{"formula": "MoTiSi2", "sg": "R-3m", "xc": "PET-OMat-S (machine-learned potential)", "energy of formation [eV/atom]": -0.14}
{"formula": "SnGeO2", "sg": "#39", "xc": "rev-vdW-DF2", "energy of formation [eV/atom]": -1.26}
{"formula": "Sn6SiO8", "sg": "P63mc", "xc": "PBEsol", "energy of formation [eV/atom]": -1.65}
{"formula": "InGa2N3", "sg": "#20", "xc": "RPBE", "remark": "doubtful: it includes the strain energy of another functional's geometry", "energy of formation [eV/atom]": -0.22}
{"formula": "2H-chromium diselenide", "xc": "LDA", "remark": "doubtful: it includes the strain energy of another functional's geometry", "energy of formation [eV/atom]": -0.52}
{"formula": "Ti4S2Se3Te3", "sg": "P3m1", "xc": "optB88-vdW", "remark": "doubtful: it includes the strain energy of another functional's geometry", "energy of formation [eV/atom]": -0.96}
{"formula": "Pb3ZrHf2O9", "sg": "#25", "xc": "r2SCAN", "energy of formation [eV/atom]": -2.74}
{"formula": "Ni3Sb", "sg": "Pmmn", "xc": "PBEsol", "energy of formation [eV/atom]": -0.20, "experiment": "formation enthalpy = -75.3 kJ/mol (δ)"}
{"formula": "ZrNb2RuSi4", "sg": "Pm", "xc": "optB88-vdW", "energy of formation [eV/atom]": -0.45}
{"formula": "ZnNiB", "sg": "#31", "xc": "PBEsol", "energy of formation [eV/atom]": 0.01}
{"formula": "InGa2Al3As6", "sg": "P31m", "xc": "PET-MAD-S 1.6 (machine-learned potential)", "energy of formation [eV/atom]": -0.50}
{"formula": "Ru2CoNi", "sg": "#166", "xc": "MACE-MPA-0 (machine-learned potential)", "energy of formation [eV/atom]": 0.19}
{"formula": "Cs4RhAgC4", "sg": "P-3m1", "xc": "PBE", "energy of formation [eV/atom]": 0.11}
{"formula": "AuInBr4", "sg": "#166", "xc": "LDA", "remark": "doubtful: it includes the strain energy of another functional's geometry", "energy of formation [eV/atom]": -0.66}
{"formula": "Hf3Sn3N8", "sg": "R-3m", "xc": "PBEsol", "energy of formation [eV/atom]": -0.85}
{"formula": "Ti4C2Ge", "sg": "#160", "xc": "rev-vdW-DF2", "energy of formation [eV/atom]": -0.33}
{"formula": "In4GaScN6", "sg": "#8", "xc": "PBEsol", "energy of formation [eV/atom]": -0.41}
{"formula": "HfSnS2Se2", "sg": "#156", "xc": "rev-vdW-DF2", "energy of formation [eV/atom]": -0.97}
{"formula": "Zn2SeTe", "sg": "#156", "xc": "PET-OMat-S+D3(BJ) (machine-learned potential)", "energy of formation [eV/atom]": -0.49}
{"formula": "Li2Pb", "sg": "Fd-3m", "xc": "PET-OMat-S (machine-learned potential)", "energy of formation [eV/atom]": -0.17}
{"formula": "GaAlN2", "sg": "#141", "xc": "PET-OMat-S (machine-learned potential)", "energy of formation [eV/atom]": -0.64}
{"formula": "MgZnSnGeO6", "sg": "R3", "xc": "PW91", "remark": "doubtful: it includes the strain energy of another functional's geometry", "energy of formation [eV/atom]": -1.83}
{"formula": "PtNiGeSi", "sg": "#4", "xc": "r2SCAN", "remark": "doubtful: it includes the strain energy of another functional's geometry", "energy of formation [eV/atom]": -0.24}
{"formula": "MoGeSi", "sg": "#8", "xc": "r2SCAN", "remark": "doubtful: it includes the strain energy of another functional's geometry", "energy of formation [eV/atom]": -0.25}